crystal	space group	system	functional	result
Zn8SeTe7	P3m1	-	r2SCAN	lattice constant a 4.277 Å; c lattice constant 28.13 Å; density 5.572 g/cm³; average nearest-neighbor distance 2.609 Å
Pb1 Se2 Te2 Zn3	No. 38	-	r2SCAN	lattice constant a 4.199 Å; cell length b 9.626 Å; c lattice constant 11.15 Å; density 6.014 g/cm³; average nearest-neighbor distance 2.571 Å
As4 Ge2 Hg1 Mg1	No. 82	-2.4% uniaxial strain along [001]	r2SCAN	lattice constant a 6.014 Å; c lattice constant 10.97 Å; density 5.608 g/cm³; average nearest-neighbor distance 2.484 Å; d_min(As–first shell) 2.435 Å; largest As–ligand distance in the first coordination shell 2.657 Å
Ba1 Be1 Ca1 Sb2	No. 36	+0.8% biaxial strain in the (100) plane	r2SCAN	lattice constant a 4.533 Å; cell length b 18.12 Å; c lattice constant 7.417 Å; density 4.687 g/cm³; average nearest-neighbor distance 2.922 Å; d_min(Sb–first shell) 2.654 Å